DFT results

Ba6P2SBr2 (C2/m, No. 12) was studied in r2SCAN+rVV10, where its states at the Fermi level per eV per atom of its element (Ba 5d) equals 0.64, its states at the Fermi level per eV per atom of its element (P 3p) equals 0.036, its states at the Fermi level per eV per atom of its element (S 3p) equals 0.020 and its states at the Fermi level per eV per atom of its element (Br 4p) equals 0.015.
Within DFT (r2SCAN), AgHf4N3 (R-3m, No. 166) is found to have a formation energy of -1.4 eV/atom.
Nb2MoSn (P42/mmc, No. 131) was studied in DFT (r2SCAN), where its interband ε2 (3 eV) equals 24 and its interband ε2 (5 eV) equals 9.6.
Rb2(PF6)F2 (C2/m, No. 12) was studied in DFT (r2SCAN), where its energy above hull equals 62 meV/atom, its cohesive energy equals 3.78 eV/atom and its density equals 2.96 g/cm³.
Within DFT (r2SCAN), Sc2MgO (R-3m, No. 166) is found to have a reflectance (450 nm) of 52 %, a reflectance (550 nm) of 51 %, a reflectance (633 nm) of 52 % and a reflectance (650 nm) of 52 %.
LiPd4HgP (P4/mmm, No. 123) was studied in hybrid DFT (HSE06), where its theoretical band gap equals 0.0 eV.
Within r2SCAN+rVV10, KPuCl5 (C2/c, No. 15) is found to have a sizes of spin moments (with spin-orbit coupling, Pu) of 3.64 μB and a net spin moment (with spin-orbit coupling) of 3.84 μB per formula unit.
Within DFT (r2SCAN), ZrPd6Al (P4/mmm, No. 123) is found to have an electrons per atom (filled shells, Zr 4d) of 2.8, a band centre from the Fermi level (filled shells, Zr 4d) of -3.03 eV, an electrons per atom (filled shells, Pd 4d) of 9.3, a band centre from the Fermi level (filled shells, Pd 4d) of -2.94 eV, an electrons per atom (filled shells, Al 3p) of 1.9 and a band centre from the Fermi level (filled shells, Al 3p) of -3.99 eV.
MnN2F2 (C2/m) was studied in r2SCAN+rVV10 (remark: elastically unstable), where its elastic constant (C44) equals -0.8 GPa, its elastic constant (C55) equals 3.4 GPa, its elastic constant (C66) equals 23.3 GPa, its elastic constant (C15) equals 1.5 GPa, its elastic constant (C25) equals -2.0 GPa and its elastic constant (C35) equals -2.1 GPa.
Within r2SCAN+rVV10, Y7PBr12 (R-3, No. 148) is found to have a theoretical least direct gap of 0.07 eV.
SrCe5P6 (C2/m, No. 12) was studied in r2SCAN+rVV10, where its plasma frequency equals 0.93 eV, its rms Fermi velocity equals 0.65 ×10⁵ m/s, its resistivity times mean free path equals 69.1 ×10⁻¹⁶ Ω m², its lowest plasma frequency equals 0.89 eV, its highest plasma frequency equals 0.96 eV and its resistivity times mean free path along best axis equals 65.2 ×10⁻¹⁶ Ω m².
Ru2RhPt (P4mm) was studied in DFT (r2SCAN), where its plasma frequency equals 8.07 eV, its rms Fermi velocity equals 5.72 ×10⁵ m/s, its resistivity times mean free path equals 4.69 ×10⁻¹⁶ Ω m², its lowest plasma frequency equals 6.79 eV, its highest plasma frequency equals 8.65 eV and its resistivity times mean free path along best axis equals 4.02 ×10⁻¹⁶ Ω m².